Task: estimate the DFT-HSE06 result for interstitial Nb in diamond cubic Si (space group Fd-3m) (charge +1, spin 1, about C3v symmetry, nucleus: Si with 4 Si at 2.35 to 2.36 Å, 4.52 Å from the atom with the most spin, mean of 3 alike) (remark: sensitive to the k-mesh; the isotropic part lacks core polarization).
Answer: Si-29 contact hyperfine constant 4.66 MHz and b(²⁹Si) (A∥ = a + 2b) 0.28 MHz

Task: estimate the PBEsol on HSE06 geometries result for the F-F pair (F_C–F_i) in 4H-SiC (space group P63mc) (4H polytype, charge +1, spin 1/2, on the quasi-cubic site of C, about C1 symmetry, nucleus: Si with 1 F at 1.76 Å and 3 C at 1.83 to 1.85 Å, 3.51 Å from the atom with the most spin) (remark: probably depends on the cell's size; the isotropic part lacks core polarization).
Answer: Si-29 contact hyperfine constant -12.2 MHz and b(²⁹Si) (A∥ = a + 2b) -7.86 MHz